{"formula": "CuInSSe", "sg": "I212121", "case": "Zn substituting for Cu, 1 in 8", "xc": "DFT-r2SCAN", "ΔE_sub [eV]": 0.17}
{"formula": "YAl2In3Te6", "sg": "C2/m", "xc": "DFT-r2SCAN", "mean density of states in a window of roughly ±0.4 eV centred on EF [states/eV per atom]": 0.201}
{"formula": "Pt5Pd2Zn", "sg": "I4/mmm", "case": "Au_Pt defect (next to 8 Pt and 4 Zn), 1 in 25", "xc": "BLYP", "mean density of states in a window of roughly ±0.4 eV centred on EF [states/eV per atom]": 0.998}
{"formula": "MgY8S4", "sg": "I4/m", "xc": "SOGGA", "remark": "doubtful: it includes the strain energy of another functional's geometry", "ΔHf [eV/atom]": -1.29}
{"formula": "CsClF(1 1 0) slab", "sg": "I4/mmm", "case": "6.0 Å film", "xc": "DFT-HSE06", "calculated direct band gap [eV]": 4.979}
{"formula": "SnSSe", "case": "Bi_S defect in a sheet, 1 in 12", "xc": "r²SCAN+rVV10", "total magnetization of the cell [Bohr magnetons]": 1, "largest local magnetic moment (spin contribution) [Bohr magnetons]": 0.336}
{"formula": "CuIn5S4Se4", "sg": "P-42m", "case": "neutral In vacancy (next to 4 Se), 28-atom cell", "xc": "r²SCANh", "remark": "doubtful", "calculated largest Eg near the Fermi energy [eV]": 0.316, "measured": "CuIn5S4Se4 (phase not stated): band gap = 1.3 eV (film, spray pyrolysis)"}
{"formula": "CaAu8Al4", "sg": "C2/m", "case": "In_Al defect, 1 in 8", "xc": "MS1", "remark": "doubtful: it includes the strain energy of another functional's geometry", "ΔE_sub [eV]": 1.11}